Calculated properties

## Ag3Zn3Sn2 in Pmm2, Al atom occupying a Sn lattice site (Al_Sn) (site 2 of 2), 1 in every 8 substituted
r²SCAN results
remark: doubtful
DOS within ~0.4 eV of EF: 0.258 states/eV per atom